According to DFT (r2SCAN), γ-Fe2SiO4 [Fd-3m] (element: Fe) has a ⁵⁷Fe ΔδIS (max − min over sites) of 0.00 mm/s and a ⁵⁷Fe quadrupole splitting of 2.38 mm/s. According to DFT (r2SCAN), lithium iron vanadium oxide (Li4Fe3VO8) [R-3m] (element: Fe) has a ⁵⁷Fe ΔδIS (max − min over sites) of 0.01 mm/s and a ⁵⁷Fe quadrupole splitting of 0.31 mm/s. At the r2SCAN+rVV10 level, silver iron chloride (AgFeCl6) [P2/m] (element: Fe) shows a ⁵⁷Fe ΔδIS (max − min over sites) of 0.00 mm/s and a ⁵⁷Fe quadrupole splitting of 0.02 mm/s.